Relaxed structures from a DFT study of randomly placed I atoms on Ta sites in Ta (Im-3m); 6.0 per 100 lattice sites

They can include metastable forms, forms that only their symmetry keeps from distorting, and reference structures, such as a clean host or a free molecule. Many lattices were held, and may come from another functional. Learned potentials proposed many of the starting structures, and made any amorphous part.

A periodic cell (12 I and 188 Ta atoms), relaxed in PBEsol with the lattice free:
200
Lattice="-3.291 -6.5888 -13.1675 3.2841 -13.1536 6.5734 -14.7912 -1.646 4.9326" pbc="T T T"
Ta -4.936 -8.21 -11.514
Ta -3.299 -6.575 -9.862
Ta -6.644 -9.814 -9.813
Ta -3.242 -9.827 -9.842
Ta -6.529 -6.622 -9.828
Ta -1.596 -14.762 -8.181
Ta -8.226 -11.503 -8.223
Ta -4.936 -11.516 -8.199
Ta -1.643 -11.513 -8.228
Ta -18.063 -8.249 -8.214
Ta -14.791 -8.208 -8.238
Ta -11.525 -8.25 -8.222
Ta -8.228 -8.226 -8.224
Ta -4.915 -8.237 -8.219
Ta -4.937 -4.978 -8.24
Ta -6.587 -16.445 -6.603
Ta -3.254 -16.41 -6.587
Ta -13.109 -13.191 -6.562
Ta -3.285 -13.159 -6.586
Ta -9.858 -9.878 -6.587
Ta -6.574 -9.867 -6.581
Ta -3.286 -9.867 -6.594
Ta -16.474 -9.841 -6.55
Ta -13.193 -6.624 -6.623
Ta -9.837 -6.626 -6.641
Ta -6.574 -6.588 -6.586
Ta -3.29 -6.59 -6.595
Ta -9.918 -13.115 -6.536
Ta -6.55 -13.104 -6.539
Ta -13.104 -9.843 -6.541
I -4.986 -18.161 -4.98
Ta -1.616 -18.103 -4.958
Ta -4.953 -14.777 -4.952
Ta -1.659 -14.816 -4.975
Ta -1.652 -11.514 -4.95
Ta -4.945 -8.248 -4.956
Ta -1.651 -8.231 -4.952
Ta -1.642 -4.945 -4.968
Ta -8.246 -18.1 -4.948
Ta -14.793 -14.803 -4.947
Ta -11.495 -14.826 -4.934
Ta -8.226 -14.807 -4.935
Ta -14.804 -11.53 -4.93
Ta -11.519 -11.515 -4.93
Ta -8.224 -11.516 -4.936
Ta -4.926 -11.478 -4.937
Ta -11.488 -8.253 -4.928
Ta -14.795 -8.243 -4.944
Ta -8.223 -8.229 -4.936
Ta -8.208 -4.95 -4.927
Ta -4.935 -4.95 -4.94
Ta -3.355 -16.523 -3.354
Ta 0.013 -13.141 -3.388
Ta -3.343 -6.652 -3.357
Ta -6.635 -19.785 -3.251
Ta -9.859 -19.736 -3.303
Ta -13.141 -16.459 -3.294
Ta 0.061 -16.496 -3.345
Ta -9.854 -16.443 -3.288
Ta -6.622 -16.412 -3.259
Ta -13.168 -13.192 -3.315
Ta -9.867 -13.168 -3.316
Ta -6.566 -13.179 -3.314
Ta -3.335 -13.085 -3.344
Ta -16.429 -9.868 -3.29
Ta -13.169 -9.889 -3.316
Ta -9.865 -9.886 -3.317
Ta -6.571 -9.879 -3.308
Ta -3.293 -9.858 -3.308
Ta -16.435 -6.59 -3.3
Ta -13.192 -6.62 -3.264
Ta -9.815 -6.638 -3.283
Ta -6.562 -6.575 -3.304
Ta -6.571 -3.287 -3.296
Ta -3.356 -3.244 -3.35
I -1.779 -14.939 -1.805
I -1.658 -4.959 -1.776
Ta -11.499 -18.088 -1.651
Ta -8.226 -18.098 -1.678
Ta -11.523 -14.805 -1.67
Ta -4.953 -14.809 -1.669
Ta -11.585 -11.597 -1.714
Ta -8.149 -11.585 -1.728
Ta -14.803 -11.524 -1.659
Ta -4.93 -11.509 -1.657
Ta -1.67 -11.44 -1.678
Ta -14.803 -8.244 -1.65
Ta -11.566 -8.21 -1.728
Ta -8.15 -8.235 -1.698
Ta -4.947 -8.234 -1.661
Ta -14.803 -4.949 -1.653
Ta -11.554 -4.888 -1.668
Ta -8.157 -4.876 -1.709
Ta -1.649 -1.646 -1.654
Ta -14.792 -18.099 -1.642
Ta -4.944 -18.103 -1.616
Ta -14.777 -14.799 -1.638
Ta -8.24 -14.802 -1.642
Ta -1.648 -8.245 -1.649
Ta -4.945 -4.939 -1.646
Ta -6.542 -16.416 -0.057
I -9.865 -10.013 -0.069
Ta -13.131 -19.75 -0.011
Ta -13.145 -16.456 -0.01
Ta -3.335 -16.507 0.05
Ta 0.009 -16.534 0.008
Ta -9.902 -16.413 -0.049
Ta -13.158 -13.162 -0.016
Ta -9.856 -13.203 -0.015
Ta -6.572 -13.161 -0.017
Ta -3.359 -13.158 -0.01
Ta -13.152 -9.883 -0.022
Ta -6.559 -9.87 -0.017
Ta -3.279 -9.863 -0.011
Ta -0.008 -9.844 -0.021
Ta -13.162 -6.582 -0.015
Ta -6.551 -6.566 -0.006
Ta -3.341 -6.616 0.002
Ta 0.044 -6.64 0.01
I -9.828 -6.483 -0.025
Ta -9.855 -3.253 -0.002
Ta -6.556 -3.29 -0.006
Ta -3.363 -3.239 0.001
Ta -0.017 -3.21 -0.006
I 0.112 -13.051 0.11
Ta -11.517 -18.104 1.632
I -8.236 -18.088 1.634
Ta -11.508 -14.805 1.625
Ta -8.215 -14.776 1.631
Ta -4.931 -14.803 1.628
Ta -14.793 -11.517 1.636
Ta -4.945 -11.511 1.628
Ta -1.74 -11.508 1.628
Ta -14.738 -8.293 1.565
Ta -4.944 -8.229 1.61
Ta -1.698 -8.214 1.607
Ta -14.733 -4.904 1.608
Ta -4.937 -4.93 1.648
Ta -8.212 -1.637 1.634
Ta -4.939 -1.635 1.643
Ta 1.672 -14.86 1.675
Ta -1.68 -14.814 1.687
Ta -8.178 -11.563 1.667
Ta -11.552 -11.542 1.687
Ta -11.553 -8.218 1.708
Ta -8.163 -8.235 1.672
Ta -11.551 -4.89 1.659
Ta -8.183 -4.878 1.68
I -1.658 -4.91 1.741
Ta -13.094 -16.479 3.249
Ta -13.12 -13.146 3.229
Ta -9.86 -13.147 3.249
Ta -6.583 -9.895 3.246
Ta -6.604 -6.521 3.246
Ta -9.916 -16.391 3.314
Ta -6.539 -16.416 3.298
Ta -6.572 -13.166 3.284
Ta -3.288 -13.152 3.278
Ta -0.005 -13.157 3.303
Ta -13.154 -9.876 3.281
Ta -9.853 -9.869 3.324
Ta -3.308 -9.892 3.259
I 0.009 -9.843 3.328
Ta -13.163 -6.627 3.252
Ta -9.815 -6.626 3.289
Ta -3.295 -6.601 3.309
Ta 0.04 -6.601 3.347
Ta -9.81 -3.28 3.267
Ta -6.558 -3.267 3.293
Ta -13.182 -3.231 3.263
Ta -11.497 -14.832 4.897
Ta -8.18 -14.831 4.89
Ta -4.947 -14.804 4.913
Ta -1.66 -14.786 4.916
Ta -11.535 -11.484 4.899
Ta -8.17 -11.472 4.882
Ta -4.943 -11.544 4.924
Ta -1.703 -11.533 4.941
Ta -11.498 -8.241 4.924
Ta -8.242 -8.217 4.932
I -11.511 -4.932 4.945
Ta -8.177 -4.928 4.93
Ta 1.686 -11.539 4.981
I -4.98 -8.199 4.971
Ta -1.654 -8.18 4.98
Ta -3.356 -13.204 6.528
Ta 0.043 -13.189 6.527
Ta -9.853 -16.467 6.562
Ta -6.564 -13.154 6.57
Ta -13.081 -13.128 6.603
I -9.837 -13.136 6.588
Ta -6.635 -9.928 6.63
Ta -13.101 -9.844 6.564
Ta -9.853 -9.839 6.578
Ta -13.165 -6.634 6.617
Ta -11.541 -14.815 8.236
Ta -8.159 -14.843 8.262
Ta -8.184 -11.492 8.264
Ta -11.489 -11.446 8.286
Ta -9.852 -13.144 9.9

A periodic cell (12 I and 188 Ta atoms), relaxed in PBEsol with the lattice free:
200
Lattice="-0.0046 -6.5414 -13.1587 -13.1701 -6.5806 3.3045 -6.5804 13.1492 -6.6147" pbc="T T T"
Ta -6.596 6.587 -19.706
Ta -8.193 4.941 -18.095
Ta -6.572 0.027 -16.461
Ta -3.297 0.045 -16.459
Ta -6.565 3.316 -16.459
Ta -6.585 6.611 -16.469
Ta -16.454 -0.047 -16.418
Ta -9.847 0.01 -16.44
Ta -9.783 3.221 -16.374
Ta -13.207 3.317 -16.432
I -13.155 -0.003 -16.324
Ta -18.112 -1.622 -14.813
Ta -8.232 -1.623 -14.811
Ta -4.943 -1.581 -14.806
Ta -8.187 1.641 -14.791
Ta -18.106 1.67 -14.796
Ta -14.862 1.701 -14.765
Ta -11.466 1.711 -14.764
Ta -4.937 1.68 -14.816
Ta -8.232 4.945 -14.826
Ta -11.512 4.952 -14.789
Ta -14.891 -1.677 -14.746
Ta -11.476 -1.688 -14.749
Ta -16.471 0.023 -13.166
Ta -9.872 0.028 -13.168
Ta -6.574 0.033 -13.178
Ta -3.3 0.03 -13.164
Ta -16.471 3.335 -13.16
Ta -13.165 3.306 -13.179
Ta -9.867 3.313 -13.155
Ta -6.575 3.306 -13.164
Ta -6.611 6.537 -13.237
Ta -9.881 6.575 -13.183
Ta -13.226 -6.475 -13.101
Ta -9.92 -6.506 -13.069
I -6.82 -6.447 -13.061
Ta -16.508 -3.278 -13.147
Ta -13.198 -3.26 -13.149
Ta -9.888 -3.254 -13.132
Ta -6.611 -3.199 -13.124
Ta -3.269 -3.204 -13.094
Ta -13.169 0.025 -13.134
Ta -18.109 1.653 -11.558
Ta -14.816 4.962 -11.553
Ta -8.254 8.189 -11.616
Ta -14.824 -8.181 -11.492
Ta -11.529 -8.171 -11.478
Ta -8.311 -8.233 -11.469
Ta -14.852 -4.887 -11.487
Ta -11.548 -4.898 -11.508
Ta -1.65 -4.904 -11.503
Ta -18.106 -1.615 -11.519
Ta -14.813 -1.63 -11.538
Ta -11.537 -1.605 -11.516
Ta -8.239 -1.595 -11.51
Ta -4.942 -1.619 -11.527
Ta -8.243 1.647 -11.544
Ta -14.812 1.66 -11.53
Ta -11.529 1.661 -11.527
Ta -4.934 1.656 -11.528
Ta -11.536 4.931 -11.534
Ta -8.231 4.931 -11.54
Ta -4.936 4.939 -11.545
Ta -8.321 -4.789 -11.401
Ta -4.916 -4.84 -11.431
I -4.748 -8.309 -11.337
Ta -16.428 3.318 -9.957
Ta -13.179 -6.547 -9.858
Ta -16.463 -3.261 -9.868
Ta -13.163 -3.261 -9.877
Ta -6.595 -3.25 -9.857
Ta -3.28 -3.258 -9.864
Ta -16.415 -0.029 -9.93
Ta -13.167 0.013 -9.882
Ta -9.88 0.013 -9.892
Ta -6.575 0.017 -9.885
Ta -3.29 0.023 -9.893
Ta -6.615 3.248 -9.937
Ta -13.166 3.293 -9.897
Ta -9.866 3.267 -9.918
Ta -9.876 6.546 -9.904
Ta -13.17 6.579 -9.923
Ta -6.695 6.593 -9.919
Ta -6.602 9.871 -9.856
Ta -13.233 -9.813 -9.812
Ta -9.831 -9.785 -9.753
Ta -9.894 -6.538 -9.844
Ta -6.611 -6.513 -9.816
Ta -3.236 -6.48 -9.794
Ta -9.92 -3.23 -9.841
Ta -1.657 -1.621 -8.259
I -18.102 1.637 -8.286
Ta -8.219 1.645 -8.256
Ta -14.767 1.665 -8.261
Ta -11.521 1.651 -8.254
Ta -14.88 4.881 -8.302
Ta -11.456 4.873 -8.326
Ta -18.054 4.98 -8.279
I -4.935 4.961 -8.276
Ta -11.506 8.215 -8.253
Ta -14.817 -8.172 -8.184
Ta -11.528 -8.191 -8.208
Ta -8.212 -8.174 -8.193
Ta -14.791 -4.921 -8.247
Ta -11.53 -4.91 -8.221
Ta -8.257 -4.897 -8.216
Ta -4.953 -4.918 -8.214
Ta -1.627 -4.897 -8.203
Ta -14.812 -1.626 -8.247
Ta -11.518 -1.616 -8.242
Ta -8.223 -1.618 -8.227
Ta -4.946 -1.629 -8.237
Ta -4.935 1.624 -8.246
Ta -8.253 4.916 -8.25
Ta -8.187 8.166 -8.224
Ta -4.938 8.233 -8.243
I -13.151 6.507 -6.707
Ta -13.164 -9.847 -6.577
Ta -13.156 -6.558 -6.578
Ta -9.887 -6.553 -6.577
Ta -6.613 -6.574 -6.58
Ta -16.425 -3.317 -6.638
Ta -13.177 -3.283 -6.613
Ta -9.877 -3.277 -6.589
Ta -6.582 -3.288 -6.599
Ta -3.329 -3.296 -6.626
Ta -0.04 -3.228 -6.626
Ta -16.336 -0.002 -6.606
Ta -13.176 0.019 -6.604
Ta -9.874 0.021 -6.631
Ta -6.582 0.024 -6.62
Ta -3.296 0.015 -6.617
Ta -16.445 3.311 -6.579
Ta -13.174 3.306 -6.614
Ta -9.849 3.284 -6.629
Ta -6.598 3.28 -6.586
Ta -3.264 3.276 -6.584
Ta -9.836 6.548 -6.614
Ta -16.389 6.563 -6.621
Ta -9.83 9.784 -6.604
Ta -6.576 9.85 -6.601
Ta -6.599 6.588 -6.547
Ta -1.65 -1.676 -5.074
Ta -11.565 -1.642 -5.052
Ta -5.014 -4.984 -4.971
Ta -14.828 -4.928 -4.967
Ta -8.188 -1.695 -5.001
Ta -4.988 -1.602 -4.99
Ta -14.834 1.664 -4.962
Ta -11.606 1.725 -5.007
Ta -8.162 1.713 -5.005
Ta -4.929 1.661 -5
Ta -18.081 4.862 -4.954
Ta -8.231 4.942 -4.959
Ta -11.436 8.152 -4.972
Ta -11.523 -8.198 -4.925
Ta -11.524 -4.904 -4.934
Ta -8.235 -4.932 -4.949
Ta -14.781 -1.648 -4.946
Ta -11.46 4.842 -4.939
Ta -14.892 4.881 -4.933
Ta -4.935 4.942 -4.924
Ta -8.219 8.192 -4.935
Ta -4.942 8.209 -4.95
Ta -14.756 8.286 -4.947
I -9.803 0.108 -3.502
Ta -13.218 -3.304 -3.363
Ta -6.554 0.002 -3.366
Ta -3.271 -0.049 -3.359
Ta -3.218 3.364 -3.378
Ta -9.885 -6.556 -3.283
Ta -13.166 -6.54 -3.342
Ta -9.887 -3.289 -3.335
Ta -6.605 -3.291 -3.302
I -3.314 -3.312 -3.341
Ta -16.423 0.031 -3.258
Ta -13.254 0.038 -3.33
Ta -16.479 3.262 -3.28
Ta -13.184 3.266 -3.293
Ta -9.889 3.319 -3.315
Ta -6.634 3.325 -3.338
I -4.795 1.803 -1.794
Ta -14.84 -4.875 -1.695
Ta -11.496 -4.928 -1.69
Ta -8.274 -4.866 -1.683
Ta -8.128 -1.687 -1.703
Ta -4.977 -1.678 -1.662
Ta -14.834 -1.609 -1.668
Ta -1.701 1.638 -1.607
Ta -14.817 1.656 -1.63
Ta -11.553 1.708 -1.634
Ta -8.333 1.732 -1.629
I -11.689 -1.736 -1.514
Ta -1.673 -1.662 -1.522
I -13.338 -6.678 -0.082
Ta -9.771 -3.256 -0.029
Ta -6.568 -3.328 -0.009
Ta -3.193 -0.012 0
Ta -13.286 -3.292 0.087
I -11.366 -4.817 1.795

A periodic cell (12 I and 188 Ta atoms), relaxed in PBEsol with the lattice free:
200
Lattice="-0.0015 -6.587 13.1757 0.0023 -13.1713 -6.5864 16.442 -0.0016 -0.0027" pbc="T T T"
Ta 0.001 -13.163 -6.58
Ta 13.153 -13.154 -6.58
Ta 9.887 -13.147 -6.537
Ta 14.808 -11.568 -4.93
Ta 1.627 -11.538 -4.943
I 4.941 -11.542 -4.925
Ta 8.206 -11.535 -4.909
Ta 11.507 -11.532 -4.939
Ta 3.251 -13.223 -3.253
Ta 9.851 -13.164 -3.304
Ta 13.161 -13.151 -3.28
Ta 16.441 -13.172 -3.299
Ta 0.015 -9.971 -3.262
Ta 3.256 -9.856 -3.256
Ta 9.859 -9.884 -3.303
Ta 6.617 -9.83 -3.254
Ta 3.347 -6.588 -3.294
Ta 6.604 -13.203 -3.233
Ta 13.123 -9.917 -3.219
Ta 13.038 -6.632 -3.241
I 0.24 -6.573 -3.114
Ta 11.487 -14.84 -1.688
Ta 14.798 -14.833 -1.663
Ta 14.802 -11.536 -1.666
Ta 8.169 -5.001 -1.687
Ta 11.506 -4.952 -1.668
Ta 1.648 -14.849 -1.649
Ta 4.943 -14.828 -1.638
Ta 8.226 -14.835 -1.638
Ta 1.676 -11.543 -1.646
Ta 4.942 -11.536 -1.614
Ta 8.221 -11.525 -1.637
Ta 11.476 -11.546 -1.649
Ta 1.709 -8.293 -1.586
Ta 4.952 -8.246 -1.638
Ta 8.229 -8.22 -1.633
Ta 11.478 -8.245 -1.637
Ta 14.766 -8.249 -1.595
Ta 4.957 -4.94 -1.646
Ta 14.765 -4.912 -1.578
Ta 1.735 -4.835 -1.585
Ta 0.097 -13.261 -0.068
Ta 13.058 -13.269 -0.079
Ta 0.07 -9.853 -0.061
Ta 13.092 -9.862 -0.062
Ta 13.106 -6.516 -0.057
Ta 6.586 -16.462 0.013
Ta 16.425 -16.46 0.015
Ta 3.283 -13.194 -0.01
Ta 6.578 -13.191 -0.007
Ta 9.869 -13.186 -0.02
Ta 3.321 -9.91 0.028
Ta 6.594 -9.9 -0.031
Ta 9.862 -9.881 -0.002
Ta 3.305 -6.563 -0.041
Ta 6.574 -6.586 0.003
Ta 9.856 -6.601 -0.001
Ta 0.053 -6.513 0.008
Ta 3.318 -3.261 0.029
Ta 6.554 -3.293 -0.008
I 9.85 -3.298 0.048
Ta 13.167 -3.273 0.012
Ta 16.431 -3.267 -0.004
Ta 6.591 -0.122 0.001
I 14.791 -11.681 1.472
Ta 14.811 -14.858 1.641
Ta 1.682 -14.849 1.644
Ta 4.926 -14.815 1.637
Ta 8.199 -14.827 1.626
Ta 11.504 -14.828 1.602
Ta 4.918 -11.578 1.618
Ta 8.245 -11.553 1.59
Ta 11.486 -11.522 1.632
Ta 1.698 -8.227 1.592
Ta 4.945 -8.228 1.551
Ta 8.245 -8.201 1.611
Ta 11.477 -8.202 1.634
Ta 1.604 -4.891 1.61
Ta 4.977 -4.898 1.61
Ta 1.678 -11.523 1.656
I 14.784 -8.136 1.671
Ta 8.156 -5.005 1.701
Ta 11.551 -4.972 1.711
Ta 14.789 -4.883 1.651
Ta 4.921 -1.681 1.67
Ta 1.627 -1.641 1.65
Ta 8.169 -1.601 1.69
Ta 11.565 -1.606 1.704
Ta 14.801 -1.638 1.65
Ta 9.847 -16.481 3.144
Ta 13.206 -16.49 3.24
Ta 6.539 -16.448 3.247
Ta 13.128 -13.214 3.235
Ta 9.822 -13.117 3.23
Ta 3.305 -16.477 3.302
Ta 16.439 -16.479 3.288
Ta 0.091 -13.272 3.319
Ta 3.315 -13.183 3.291
Ta 6.584 -13.217 3.292
Ta 3.287 -9.916 3.299
I 6.582 -9.897 3.301
Ta 9.9 -9.888 3.282
Ta 0.216 -9.771 3.31
Ta 12.998 -9.838 3.289
Ta 6.568 -6.59 3.302
Ta 9.858 -6.579 3.296
I 3.301 -6.52 3.323
Ta 16.439 -6.516 3.348
Ta 3.281 -3.265 3.304
Ta 6.57 -3.291 3.293
Ta 9.854 -3.294 3.311
Ta 13.157 -3.292 3.292
Ta 16.44 -3.297 3.293
Ta 13.117 -6.541 3.354
Ta 1.654 -18.142 4.929
Ta 4.931 -18.124 4.927
I 8.192 -18.134 4.906
Ta 11.496 -18.134 4.902
Ta 14.799 -18.113 4.939
I 11.44 -14.861 4.887
Ta 1.681 -14.847 4.92
Ta 4.957 -14.834 4.934
Ta 8.241 -14.807 4.921
Ta 14.808 -14.839 4.926
Ta 1.708 -11.525 4.945
Ta 11.475 -11.501 4.919
I 14.843 -11.452 4.892
Ta 11.463 -8.191 4.922
Ta 14.808 -8.224 4.944
Ta 8.212 -4.943 4.921
Ta 14.793 -4.933 4.944
Ta 4.921 -11.581 4.985
Ta 8.266 -11.569 4.98
Ta 1.643 -8.234 4.991
Ta 8.254 -8.191 4.977
Ta 1.602 -4.879 5.016
Ta 4.976 -4.883 4.992
Ta 11.494 -4.918 4.954
Ta 4.941 -8.226 5.063
Ta 13.105 -16.596 6.543
Ta 0.08 -16.534 6.545
Ta 3.279 -16.463 6.537
Ta 0.171 -13.239 6.471
Ta 13.043 -9.769 6.544
Ta 6.585 -16.353 6.582
Ta 3.292 -13.193 6.597
Ta 6.591 -13.188 6.582
Ta 9.866 -13.145 6.625
Ta 13.049 -13.111 6.625
Ta 3.304 -9.879 6.587
Ta 6.593 -9.905 6.615
Ta 9.856 -9.871 6.574
Ta 0.086 -9.836 6.634
Ta 3.275 -6.561 6.638
Ta 6.571 -6.583 6.593
Ta 9.867 -6.575 6.591
Ta 13.154 -6.598 6.575
Ta 16.425 -6.592 6.597
Ta 3.297 -3.3 6.6
Ta 9.851 -3.3 6.58
Ta 13.159 -3.308 6.585
Ta 9.847 -16.49 6.677
I 14.695 -14.973 8.06
Ta 1.733 -14.878 8.208
Ta 8.224 -14.818 8.231
Ta 1.73 -11.501 8.196
Ta 4.955 -11.53 8.227
Ta 8.201 -11.525 8.233
Ta 11.459 -11.506 8.242
Ta 4.919 -8.26 8.215
Ta 8.208 -8.236 8.221
Ta 11.489 -8.215 8.236
Ta 14.79 -8.193 8.249
Ta 8.196 -4.966 8.19
Ta 11.511 -4.951 8.214
Ta 14.809 -4.96 8.228
Ta 1.631 -4.943 8.239
Ta 4.939 -4.945 8.24
Ta 4.94 -14.787 8.251
Ta 11.487 -14.833 8.263
I 14.563 -11.296 8.299
Ta 1.668 -8.211 8.258
Ta 9.852 -9.874 9.841
Ta 6.529 -6.633 9.822
Ta 9.893 -6.636 9.835
Ta 6.585 -13.198 9.863
Ta 9.854 -13.176 9.878
Ta 3.308 -9.868 9.882
Ta 6.572 -9.89 9.879
Ta 0.053 -9.758 9.922
Ta 3.288 -6.587 9.895
Ta 13.158 -6.566 9.875
Ta 16.43 -6.582 9.891
Ta 13.036 -9.773 10.007
Ta 8.185 -8.264 11.465
Ta 1.65 -8.224 11.548
Ta 4.939 -8.233 11.523
Ta 11.494 -8.157 11.548
Ta 14.79 -8.213 11.552
Ta 3.248 -6.638 13.138
